- one Fe atom on free-standing graphene with a V$_{1}$ defect (single C vacancy), where it lands: r²SCAN+rVV10 net Bader charge of Fe 0.81 e, Hirshfeld magnetic moment of Fe 1.70 μB, total magnetization 2 μB, d$_{min}$(Fe–C) 1.78 Å
- GaN in P6$_{3}$mc, Fe_Ga at the (11-20) prismatic stacking fault, with a shift of 1/2[1-101], charge 0: r2SCAN meta-GGA QTAIM charge of Fe in the site adjacent to the fault plane 1.51 e, nearest-neighbor distance of Fe on the site nearest the fault plane 1.941 Å, net atomic charge of Fe from Bader analysis, far from the fault 1.54 e, nearest-neighbor distance of Fe far from the fault 1.966 Å, relaxation volume far from the fault 0.9 Å3
- free-standing monolayer h-BN with a four-atom hole (one N and its three neighbours) whose 6 rim atoms are O-substituted, plus one adsorbed Fe atom, where it lands: r²SCAN+rVV10 net Bader charge of Fe 0.22 e, Hirshfeld magnetic moment of Fe 3.95 μB, total magnetization 4 μB, d$_{min}$(Fe–O) 2.11 Å, d$_{min}$(Fe–B) 2.47 Å